{"compound": "initially bare W(110), then modified (added Cl: 4.7 per nm²)", "system": "recoil ejection of W from the surface, kick along the outward normal to the W atom, which has 10 W-W and 2 W-Cl bonds to the surface and lies 1.83 Å below the highest atom, 0.85 nm² cell at 0 K, one trajectory after a recoil of 13.31 eV", "method": "r²SCAN molecular dynamics", "peak magnitude of the restoring force acting on the W recoil [eV/Å]": 7.09, "upward displacement of the W atom at maximum force [Å]": 0.82, "polar angle of the outgoing velocity as the W comes free [deg]": 23, "surface-parallel component of the W kinetic energy at escape [eV]": 0.10, "kinetic energy E_k of the slab as the tungsten atom comes free of the surface [eV]": 2.14, "max atomic displacement (slab atoms, at the time of W escape) [Å]": 1.78}